Simulation summary

Formula & Symmetry & Case & Method & Lattice thermal conductivity within one 100 nm grain (a) [W/(m K)] & Lattice thermal conductivity within one 100 nm grain (b) [W/(m K)] & Lattice thermal conductivity within one 100 nm grain (c) [W/(m K)] \\
\hline
In2Ga4O9 & #165 & evaluated at temperature T = 300 K & r2SCAN meta-GGA & 4.6 & 4.6 & 4.9 \\
V4Co5Sb5 & #82 & evaluated at temperature T = 300 K & r2SCAN meta-GGA & 5.4 & 5.4 & 6.6 \\